Computed values

Formula  Space group  Method  V/N [Å^3/atom]
Ru$_{3}$GeSi$_{2}$  P4/mmm  r2SCAN meta-GGA  12.8
ZnSn$_{2}$O$_{3}$  Pmn2$_{1}$  DFT-LDA  17.4
Zr2PdSi2  Immm  r2SCAN meta-GGA  17.0
Rh$_{2}$TaMg  I4/mmm  PET-OMAD-S (machine-learned potential)  15.0
ZnCuOS  P3m1  MACE-MPA-0 (machine-learned potential)  15.2
Bi$_{3}$YLa$_{3}$Sb  Amm2  r2SCAN meta-GGA  35.1
Zn$_{2}$CaRb$_{2}$Se$_{4}$  C2/m  HSE06 hybrid DFT  28.6
AgCu$_{2}$Ni$_{4}$  Amm2  GGA-PBEsol  11.5
Co$_{2}$Mo$_{4}$NbTi$_{5}$  I4/mmm  r2SCAN meta-GGA  15.1
Zn$_{2}$Sc  P6$_{3}$/mmc  HSE03  17.2
Hf5ZrP2As2  Amm2  HISS  19.4
CaAl2Se4  I422  PET-MAD-S 1.6 (machine-learned potential)  25.3